DFT results

With r2SCAN, we obtain for an O atom (bonded to 1 In, 1 Ga and 2 Zn; 3.94 Å from the defect) at interstitial H (charge -1; as a hydroxyl; nearest metals Zn at 2.6 Å, In at 2.7 Å, In at 2.7 Å, In at 2.7 Å and In at 2.9 Å) in InGaZnO<sub>4</sub> (amorphous, quench rate = 270 K/ps) (remark: not checked against measurements; a learned potential made the glass; it may ionize in a larger cell; metals trap two of the electrons, and in HSE06 such forms are almost never as stable as charge +1; without the cell's charged background, about 0.2 eV higher per unit of positive charge; with the core hole its sign may differ) an initial-state O 1s binding-energy shift (relative to its element's mean in the defect-free film) of 0.24 eV and an initial-state O 1s binding-energy shift (relative to the same atom without the defect) of -0.03 eV.